Simulation summary

| Compound | Space group | System | Theory | Result | experiment |
|---|---|---|---|---|---|
| Ti$_2$IrSi | Fm-3m | - | r²SCAN | density 8.76 g/cm3; decomposition energy (negative if stable) 396 meV per atom; E$_{coh}$ per atom 5.82 eV per atom; D(E$_F$) 1.16 per eV per atom | - |
| BaY$_2$O$_4$ | Cmcm | - | r²SCAN | density 5.69 g/cm3; E$_{coh}$ per atom 6.63 eV per atom | - |
| Ba$_2$CoH$_5$ | I4mm | no spin | r²SCAN | density 4.63 g/cm3; E$_{coh}$ per atom 3.06 eV per atom | - |
| LiOCN | Cm | - | PBE | density 1.58 g/cm3; E$_{coh}$ per atom 5.46 eV per atom | - |
| BaPbBr$_4$ | Pmc2$_1$ | - | r2SCAN+rVV10 | density 5.75 g/cm3; decomposition energy (negative if stable) 10 meV per atom; E$_{coh}$ per atom 3.67 eV per atom | - |
| Lu2YFe3Al3 | R-3m | - | r²SCAN | density 7.16 g/cm3; decomposition energy (negative if stable) 32 meV per atom | - |
| NaSb$_3$O$_8$ | P2 | - | LDA | density 6.25 g/cm3 | - |
| AlP$_3$O$_9$ | I-42d | - | r2SCAN+rVV10 | density 2.11 g/cm3; decomposition energy (negative if stable) 41 meV per atom; E$_{coh}$ per atom 5.63 eV per atom | AlP3O9 (phase not stated): density = 2.78 g/cm³ (298 K) |